Computed values

compound & symmetry & system & functional & remark & result \\
\hline
InPS$_{2}$Se$_{2}$ & P1, No. 1 & - & r²SCAN & - & lattice parameter along the a axis 5.900 Å; b-axis lattice constant 5.905 Å; length of lattice vector c 6.154 Å \\
gold & - & calcium substitutional (CaAu), with 3.7% calcium & PBEsol & - & lattice parameter along the a axis 4.100 Å; mean distance between the dopant and its 12 nearest neighbours 2.912 Å; volume change per atom 1.358 % \\
MoMgRa$_{2}$O$_{6}$ & Fm$\bar{3}$m, No. 225 & - & r²SCAN & - & lattice parameter along the a axis 8.226 Å \\
RuAgKCl$_{6}$ & P312, No. 149 & - & r²SCAN & - & lattice parameter along the a axis 6.673 Å; length of lattice vector c 6.627 Å \\
CoMg & Fd$\bar{3}$m, No. 227 & manganese dopant on a cobalt site (MnCo) (site 1 of 2), on 1 of 12 sublattice sites & PBEsol & doubtful & lattice parameter along the a axis 11.19 Å; mean distance between the dopant and its 6 nearest neighbours 2.370 Å; volume change per atom -0.510 % \\
In3Al4As4Sb3 & Cm & - & r²SCAN & - & lattice parameter along the a axis 7.429 Å; b-axis lattice constant 4.288 Å; length of lattice vector c 24.69 Å \\
Al$_{5}$Ag$_{6}$ & Cm, No. 8 & lead dopant on an aluminum site (PbAl) (next to 4 Ag and 8 Al), on 1 of 15 sublattice sites & r²SCAN & - & lattice parameter along the a axis 14.81 Å; b-axis lattice constant 2.990 Å; length of lattice vector c 8.437 Å; mean distance between the dopant and its 12 nearest neighbours 3.004 Å; volume change per atom 2.935 % \\
Au$_{4}$Ti$_{3}$ & I4/mmm, No. 139 & - & r²SCAN & - & lattice parameter along the a axis 3.371 Å; length of lattice vector c 20.76 Å; calculated density 13.11 g/cm^3; average nearest-neighbor distance 2.755 Å; shortest nearest-neighbor distance 2.739 Å \\
SrLiCuO2 & P-4m2 & - & HSE06 & - & lattice parameter along the a axis 5.382 Å; length of lattice vector c 9.868 Å; calculated density 4.417 g/cm^3; average nearest-neighbor distance 1.949 Å; avg. distance from Cu to its 2 NNs 1.843 Å \\
ZnPd$_{9}$Zr$_{2}$ & P4/mmm, No. 123 & silver dopant on a palladium site (AgPd) (site 4 of 4), on 1 of 36 sublattice sites & PBEsol & - & lattice parameter along the a axis 3.947 Å; length of lattice vector c 11.74 Å; mean distance between the dopant and its 12 nearest neighbours 2.794 Å; volume change per atom 0.279 % \\
Sr2OsO6 & P-3 & Sc substituting for Sr, 1 in 6 & r²SCAN & - & lattice parameter along the a axis 5.482 Å; length of lattice vector c 4.388 Å; mean distance between the dopant and its 12 nearest neighbours 2.748 Å; volume change per atom -0.207 % \\
Pd6SnTe2 & P31m & Se substituting for Te, 1 in 12 & PBEsol & - & lattice parameter along the a axis 7.411 Å; length of lattice vector c 3.240 Å; mean distance between the dopant and its 11 nearest neighbours 2.828 Å; volume change per atom -0.663 % \\